bare (100) face of TiN, Mo atom (in F5Mo; bonded to 5 F, and to N of the surface) of the adsorbed product of the step MoF6 → MoF5* + F*, surface concentration Γ = 0.86 nm⁻²
functional: PBEsol ΔSCF on r2SCAN+rVV10 geometries
remark: not checked against measurements; the program warned about the relaxation's electronic state; may be in another magnetic state; the product may have lower forms; less sure for a transition metal in a compound
core-level Mo 3d5/2 binding-energy shift (relative to Mo bonded to 6 F in gaseous MoF6, after adding the adsorbate-free surface's work function): -11.09 eV

zinc-blende GaP (space group F-43m), Na migration by the interstitial mechanism, path: the lowest for long-range travel, charge +1
functional: DFT-r2SCAN
remark: not checked against measurements
migration barrier: 1.13 eV

amorphous In-Ga mixed oxide with a molar In-to-Ga ratio of 1:1, O atom (bonded to 4 In; 3.72 Å from the defect) (the lower in shift of 2 such) at interstitial H (charge -1; as a hydroxyl; nearest metals In at 2.7 Å, In at 2.7 Å, Ga at 2.9 Å, In at 3.0 Å and In at 3.0 Å)
functional: DFT-r2SCAN
remark: not checked against measurements; a learned potential made the glass; metals trap two of the electrons, and in HSE06 such forms are almost never as stable as charge +1; without the cell's charged background, about 0.2 eV higher per unit of positive charge; with the core hole its sign may differ
initial-state O 1s binding-energy shift (relative to its element's mean in the defect-free film): 0.13 eV
initial-state O 1s binding-energy shift (relative to the same atom without the defect): 0.03 eV

hydroxylated (-111) face of monoclinic-phase ZrO2 with bridge-bonded OH at an areal density of 4.5 nm⁻², band of the rock of CH3 bonded to Si (mixed with the antisymmetric Si-C stretch of CH3 bonded to Si; the 3rd highest in wavenumber of 3 such; 2 modes per cell) at the reacting site after the step O-H* + SiMe3(NMe2) → O-SiMe3* + HNMe2, supercell cross-section 1.3 nm²
functional: DFT-PBEsol
remark: not checked against measurements; the product may have lower forms
infrared intensity (per cell, field normal to the surface): 0.1 km/mol

zinc blende AlP, silicon interstitial
functional: DFT-r2SCAN
remark: the guest may have taken a host atom's site; this charge state isn't settled
distance from the Si atom to its nearest neighbour, P (charge +4): 2.26 Å

AlH2Cl adsorbed on the Al/Ni termination of NiAl(110)
functional: rev-vdW-DF2
shortest bond from adsorbate Al to surface Ni: 2.40 Å
shortest bond from adsorbate Al to surface Al: 2.63 Å
shortest bond from adsorbate H to surface Ni: 1.56 Å
shortest bond from adsorbate H to surface Al: 1.77 Å
Al-Cl bond length within the adsorbate: 2.11 Å
longest Al-H bond length within the adsorbate: 1.86 Å

substitutional fluorine impurity (F_O) in an amorphous oxide of In and Zn in the atomic ratio 5:1, 4-fold O site, pre-defect distances 1.97/2.01 Å to Zn and 2.16/2.18 Å to In
functional: HSE06 (relaxed in HSE06)
remark: a learned potential made the glass; not checked against measurements; one site in one model
reaction energy of filling the O vacancy (negative if favourable) (from ½F2, charge 0 when empty and +1 when filled, Fermi level at the conduction band minimum): -5.39 eV
reaction energy of filling the O vacancy (negative if favourable) (from ½F2, charge +2 when empty and +1 when filled, Fermi level at the conduction band minimum): -4.17 eV

gas-phase oxidative addition IrCp(CO) + SiH2Cl2 → Ir(SiH2Cl)CpCl(CO)
functional: PW6B95-D3(BJ)//ωB97X-D3(BJ)
remark: the same calculation in ωB97M-V missed its lab check on activation energies; a lower saddle may exist; strong spin-orbit coupling is left out
activation enthalpy at 298 K (from separated reactants, triplet path): 14.2 kJ/mol

3C-SiC (F-43m) with Te on 3.12% of the C sites (1.5×10²¹ cm⁻³), periodic array of neutral dopants, at the undoped r2SCAN lattice, no spin-orbit coupling
functional: HSE06 on r2SCAN geometries
remark: this method missed its lab check
optical effective mass (undoped host with as many electrons in rigid bands): 0.402 m_e
unscreened plasma energy (undoped host with as many electrons in rigid bands): 3.22 eV

CH3N(C)CH2CNCH3* → CH3N(C)CH2CNCH2* + H* on Ni(111)
functional: rev-vdW-DF2
C-H distance in the transition state (breaking bond): 1.56 Å
magnitude of the transition state's imaginary frequency (rigid slab): 1001 cm-1
net Bader charge on the adsorbate in the transition state: -0.78 e
zero-point correction to the forward barrier: -0.19 eV

w-GaN:Y with Y at 8.33% of cation sites, single-domain (0001) epitaxial film, +2% biaxial strain, alloy modeled by one Ga44Y4N48 SQS
functional: DFT (LDA)
remark: not checked against measurements
piezoelectric constant e33: 1.48 C/m²
piezoelectric constant e31: -0.37 C/m²
piezoelectric constant e15: -0.22 C/m²
piezoelectric constant e31,f of a clamped film: -0.86 C/m²

amorphous InGaZnO4 generated with a cooling rate of 3 K/ps, Ga atom (neighbours O at 1.78, 1.80 and 1.82 Å; nearest metal Ga at 2.55 Å; 1.87 Å from the defect) at an O vacancy (charge +1; the missing O was bonded to 3 Ga; nearest metals Ga at 1.9 Å, Ga at 1.9 Å, Ga at 2.2 Å, Ga at 2.9 Å and Zn at 3.4 Å)
functional: LAK on r2SCAN geometries
remark: not checked against measurements; a learned potential made the glass; the isotropic part lacks core polarization; this form is never the stable one in HSE06
isotropic ⁶⁹Ga hyperfine coupling: 198 MHz
principal ⁶⁹Ga hyperfine value (smallest in size): 140 MHz
principal ⁶⁹Ga hyperfine value (middle in size): 150 MHz
principal ⁶⁹Ga hyperfine value (largest in size): 305 MHz

SiBr2 adsorbed on Si-terminated ZrSi2(021) (axes c < a < b)
functional: RPBE//rev-vdW-DF2
remark: the same calculation in rev-vdW-DF2 missed its lab check; some starts fell apart, so it may be short-lived
adsorption energy (negative if bound): -1.65 eV
formation energy (against HBr(g), SiH4(g) and H2(g)): -1.79 eV

Pca2₁ Hf0.5Zr0.5O2 with 3.12% Ca on cation sites, compensated by vacancies on 1.56% of O sites, (001) epitaxial film, biaxial strain of -3%, alloy modelled by one Zr16Hf15CaO63 SQS, spatially uniform switching via a tetragonal structure
functional: DFT-r2SCAN
remark: not checked against measurements
switching barrier: 53.6 meV per formula unit
energy of the reversed state relative to the start, with the dopants left in place: 23.4 meV per formula unit
spontaneous polarization (half the charge switched along c): 56.3 μC/cm²

the reaction RuO(dmbd)* → RuO* + dmbd* on Ru(10-11), dmbd: 2,3-dimethylbutadiene
functional: harmonic transition-state theory on rev-vdW-DF2
remark: this method missed its lab check on barriers; the barrier may be far too high, as the path may not begin at the reactant's lowest pose; an earlier saddle may be higher; only an estimate, as no saddle converged
log10 of the forward rate constant in s⁻¹ (200 °C): -1.9
log10 of the forward rate constant in s⁻¹ (300 °C): 0.7
log10 of the forward rate constant in s⁻¹ (400 °C): 2.5
log10 of the backward rate constant in s⁻¹ (300 °C, per site at unit coverages): -0.1

C at the Σ11 symmetric tilt grain boundary of bcc Mo with boundary plane (332) and tilt axis [1-10], solute replacing Mo at 0.7 Å from the GB plane, coverage of 1 atom per 0.93 nm²
functional: DFT-r2SCAN
remark: this method missed its lab check; the solute relaxes over 1 Å off that site
segregation energy from an interstitial site in bulk Mo (negative if bound): -0.40 eV